Calculated properties

- chd adsorbed on Ir(111) precovered with 6.8 Cl per nm², 1.03 nm² cell, chd: 1,3-cyclohexadiene: rev-vdW-DF2 net Bader charge on the adsorbate 0.03 e, work function change on adsorption -0.33 eV, highest harmonic wavenumber of the adsorbate 3052 cm-1
- ZnEt2 adsorbed on bare Ge(111), with adatoms and rest atoms (2×2), non-dissociative adsorption, θ = 0.60 nm⁻²: r²SCAN+rVV10 (remark: at best metastable, as a reacted form is lower in r2SCAN+rVV10) net Bader charge on the adsorbate -0.11 e, vacuum level shift on adsorption 0.09 eV
- HCOOH on fluorinated anatase TiO2(101) (5.2 terminal and 5.2 bridging F per nm²), non-dissociative adsorption, θ = 0.86 nm⁻²: r²SCAN+rVV10 net Bader charge on the adsorbate 0.11 e, vacuum level shift on adsorption -0.72 eV
- CH3OH adsorbed on Ru(10-15) precovered with 5.9 C2H5 per nm², 1.35 nm² cell: rev-vdW-DF2 (remark: the layer has a lower arrangement that the search missed; the search may have missed a lower arrangement of the layer) net Bader charge on the adsorbate -0.03 e, work function change on adsorption -0.31 eV, highest harmonic wavenumber of the adsorbate 3180 cm-1
- Rh(acac)(CO)2 adsorbed on Rh(211) precovered with 7.9 NH per nm², 1.78 nm² cell, acac: acetylacetonate: rev-vdW-DF2 net Bader charge on the adsorbate -0.56 e, work function change on adsorption 0.44 eV, highest harmonic wavenumber of the adsorbate 3100 cm-1
- Al-precovered Mo(110) (14.3 Al per nm²) with adsorbed Al(CH3)3, A = 1.12 nm²: rev-vdW-DF2 (remark: an adsorbed state may be short-lived) net Bader charge on the adsorbate -0.14 e, work function change on adsorption 0.08 eV, highest harmonic wavenumber of the adsorbate 3011 cm-1
- HfH(cyclo[CCHCHCHCH])(NH) adsorbed on Hf/N-terminated HfN(100): rev-vdW-DF2 net Bader charge on the adsorbate -0.99 e, work function change on adsorption (one adsorbate per 1.03 nm²) 0.37 eV, highest harmonic wavenumber of the adsorbate 3444 cm-1
- I adatom on Co/Si-terminated CoSi(100) with 3.4 CH2CHCH2 per nm² preadsorbed, A = 1.17 nm²: rev-vdW-DF2 net Bader charge on the adsorbate -0.38 e, work function change on adsorption 0.45 eV, highest harmonic wavenumber of the adsorbate 112 cm-1
- CN on the Al-precovered (14.3 atoms nm⁻²), Al/Co-terminated CoAl(110) surface, A = 0.91 nm²: rev-vdW-DF2 net Bader charge on the adsorbate -1.09 e, work function change on adsorption 0.44 eV, highest harmonic wavenumber of the adsorbate 1945 cm-1
- CH2CNCH on Co/Si-terminated CoSi2(110): rev-vdW-DF2 net Bader charge on the adsorbate -2.12 e, work function change on adsorption (one adsorbate per 1.21 nm²) -0.30 eV, highest harmonic wavenumber of the adsorbate 3092 cm-1
- BF3 on pristine cubic (bixbyite) In2O3(111), non-dissociative adsorption, θ = 0.56 nm⁻²: r²SCAN+rVV10 net Bader charge on the adsorbate -0.05 e, vacuum level shift on adsorption 0.60 eV